Q: What does PBEsol give for a 4-atom Ag cluster on bare RuO2(110) (lowest heaped or upright form) (remark: the slab's magnetism may be an artefact)?
A: The shortest Ag-Ag bond length in the cluster is 2.63 angstrom, the shortest distance to a surface O atom is 2.12 angstrom, the sum of the Bader charges of the cluster atoms is 1.01 e, the total Hirshfeld spin moment of the cluster is 0.0 μB and the metal–support adhesion energy of the whole cluster, with the free cluster held in its adsorbed shape (positive if bound) is 4.65 eV.